Rh at the Cu(111)/TiN(111) coincidence interface with N-terminated TiN, one solute atom per 0.66 nm², with TiN strained -2.4% and -2.4% to fit a 4:3 surface-cell match at 30° rotation by DFT-PBEsol (remark: the same calculation in r2SCAN missed its lab check; an idealized interface, with no sites tried inside the TiN) => Rice-Wang embrittlement energy per solute atom, signed negative for embrittlers and positive for cohesion enhancers, solute ending up on the Cu fracture surface 0.10 eV
Ru substituting for Co at the coincidence interface of Si-terminated CoSi2(111) with Ru(0001), 1 solute per 0.86 nm², 7:13 surface unit cell match, twist angle 5.2°, Ru strain 2% and 2% by DFT-r2SCAN (remark: this method missed its lab check; an idealized interface, with no sites tried inside the Ru; the conductor would break within itself first) => Rice-Wang embrittlement energy per solute atom, signed negative for embrittlers and positive for cohesion enhancers, solute ending up on the Ru fracture surface 3.44 eV, change in the Griffith work of interfacial separation due to the solute (solute on the Ru fracture surface) 0.64 J/m2
C11b-WSi2 (114)[1-10] STGB with interstitial O, Γ = 1/0.82 atoms/nm² by DFT-PBEsol (remark: not checked against measurements) => Rice-Wang embrittlement energy per solute atom, signed negative for embrittlers and positive for cohesion enhancers, solute not redistributed after cleavage -2.22 eV
Re solute at the Σ5(310)[001] STGB in fcc Cu, Γ = 1/0.81 atoms/nm² by DFT-r2SCAN (remark: only its sign was checked against measurements) => Δ(2γ_int) per solute atom in the Rice-Wang model, solute at its most stable site on either fracture surface (negative = embrittling) 0.08 eV, areal change in separation energy caused by the solute, for the most favorable site on either fracture surface 0.02 J/m2
Fe at the coincidence boundary between Mo (001) and TiN (001), one solute atom per 0.79 nm², with TiN strained -0.7% and -0.7% to fit a 8:9 surface-cell match at 45° rotation by DFT-r2SCAN (remark: this method missed its lab check; an idealized interface, with no sites tried inside the TiN) => Rice-Wang embrittlement energy per solute atom, signed negative for embrittlers and positive for cohesion enhancers, solute ending up on the Mo fracture surface 0.73 eV, change in the Griffith work of interfacial separation due to the solute (solute on the Mo fracture surface) 0.15 J/m2
Ag at the (11-22)[1-100] symmetric tilt grain boundary in hcp Ru, one solute atom per 0.95 nm² by DFT-PBEsol (remark: only its sign in r2SCAN was checked against measurements) => Rice-Wang embrittlement energy per solute atom, signed negative for embrittlers and positive for cohesion enhancers, solute not redistributed after cleavage -1.69 eV
Mn impurity at the coincidence-matched Ru(0001)/bilayer-graphene heterointerface, one solute atom per 0.82 nm², matched at 13:16 surface cells, rotated by 13.9°, graphene strained by -1% and -1% by r2SCAN+rVV10 (remark: the same calculation in r2SCAN missed its lab check; an idealized interface, with no sites tried inside the graphene) => Rice-Wang embrittlement energy per solute atom, signed negative for embrittlers and positive for cohesion enhancers, solute ending up on the Ru fracture surface 0.00 eV, change in the Griffith work of interfacial separation due to the solute (solute on the Ru fracture surface) 0.00 J/m2
Zr on Cu sites at the (211) twin boundary in θ-CuAl2, Γ = 1/0.74 atoms/nm² by DFT-r2SCAN (remark: not checked against measurements; a lower, rearranged form isn't counted; may depend strongly on the coverage) => Δ(2γ_int) per solute atom in the Rice-Wang model, solute at its most stable site on either fracture surface (negative = embrittling) -0.61 eV, areal change in separation energy caused by the solute, for the most favorable site on either fracture surface -0.13 J/m2, surface segregation energy from a substitutional site in bulk CuAl2, solute at its most stable site on either fracture surface (negative if bound) -1.84 eV
Nb at the Rh(111)/TaN(0001) coincidence interface with Ta-terminated WC-type TaN, one solute atom per 1.00 nm², with TaN strained 1.5% and 1.5% to fit a 16:13 surface-cell match at 13.9° rotation by DFT-r2SCAN (remark: this method missed its lab check; an idealized interface, with no sites tried inside the TaN; the host has moments that may be an artifact; the conductor would break within itself first) => free-surface minus interface segregation energy per solute atom (Rice-Wang, negative = embrittling), with the solute on the TaN fracture surface 2.28 eV, change in interfacial work of separation ΔW_sep per area, solute on the TaN side after fracture 0.37 J/m2
Ru-site Ge at the [1-10] symmetric tilt Σ3 (111) grain boundary in CsCl-type RuAl, Γ = 1/0.62 atoms/nm² by DFT-PBEsol (remark: not checked against measurements; may depend strongly on the coverage; the fracture surfaces are metastable) => Δ(2γ_int) per solute atom in the Rice-Wang model, solute at its most stable site on either fracture surface (negative = embrittling) -2.73 eV
Ta on the Si site at the (113) twin boundary in C54 TiSi2, 0.72 nm² of boundary area per solute atom, cell axes in order of increasing length a, b, c by DFT-r2SCAN (remark: not checked against measurements; the fracture surfaces are metastable) => Rice-Wang embrittlement energy per solute atom, signed negative for embrittlers and positive for cohesion enhancers, solute not redistributed after cleavage 1.00 eV, change in ideal work of separation per area, solute remaining where cleavage leaves it 0.22 J/m2, free-surface segregation energy ΔE_seg^FS in TiSi2, relative to the solute on a substitutional bulk site, with the solute where cleavage leaves it (negative = segregation favored) -1.02 eV
interfacial Pd at coincident Ru(0001)/low-quartz SiO2(0001) (O-terminated), one solute atom per 0.82 nm², with SiO2 strained -0.9% and -0.9% to fit a 13:4 surface-cell match at 13.9° rotation by DFT-PBEsol (remark: the same calculation in r2SCAN missed its lab check; an idealized interface, with no sites tried inside the SiO2; the fracture surfaces are metastable; the bare oxygen-rich face may have a lower form) => Rice-Wang embrittlement energy per solute atom, signed negative for embrittlers and positive for cohesion enhancers, solute ending up on the Ru fracture surface -0.15 eV
In solute at the Σ5(310)[001] STGB in fcc Ir, Γ = 1/0.94 atoms/nm² by DFT-PBEsol (remark: only its sign in r2SCAN was checked against measurements) => Δ(2γ_int) per solute atom in the Rice-Wang model, solute at its most stable site on either fracture surface (negative = embrittling) -1.65 eV
Re at the Cu(111)/TaN(0001) coincidence interface with Ta-terminated WC-type TaN, one solute atom per 0.66 nm², with TaN strained -0.6% and -0.6% to fit a 4:3 surface-cell match at 30° rotation by DFT-PBEsol (remark: the same calculation in r2SCAN missed its lab check; an idealized interface, with no sites tried inside the TaN; the conductor would break within itself first) => Rice-Wang embrittlement energy per solute atom, signed negative for embrittlers and positive for cohesion enhancers, solute ending up on the Cu fracture surface 1.37 eV
Ni solute atom at a CSL interface of Mo(110) and Ti(0001), 1 solute per 1.05 nm², 15:14 surface unit cell match, twist angle 0.4°, Ti strain 1.4% and -0.6% by DFT-PBEsol (remark: the same calculation in r2SCAN missed its lab check; an idealized interface, with no sites tried inside the Ti; the partner has distorted; may depend strongly on the coverage) => Rice-Wang embrittlement energy per solute atom, signed negative for embrittlers and positive for cohesion enhancers, solute ending up on the Mo fracture surface 1.33 eV
Se at the coincidence interface of Cu(111) with Ru(0001), one solute atom per 0.72 nm², matched at 13:12 surface cells, rotated by 16.1°, Ru strained by -2.7% and -2.7% by DFT-r2SCAN (remark: this method missed its lab check; an idealized interface, with no sites tried inside the Ru; the conductor would break within itself first) => Rice-Wang embrittlement energy per solute atom, signed negative for embrittlers and positive for cohesion enhancers, solute ending up on the Cu fracture surface -1.92 eV, change in the Griffith work of interfacial separation due to the solute (solute on the Cu fracture surface) -0.43 J/m2